Calculated properties

- MgIr2In (Fm-3m, no. 225): DFT (LDA) ΔEf -0.27 eV per atom
- GeTiO4 (P21/c, no. 14): DFT-r2SCAN ΔEf -2.53 eV per atom
- PbCu2SiSe2Te2 (C2, no. 5): PET-MAD-S 1.6 (machine-learned potential) ΔEf -0.25 eV per atom
- CoIrNi2Cu8 (I4/mmm): optPBE-vdW ΔEf 0.06 eV per atom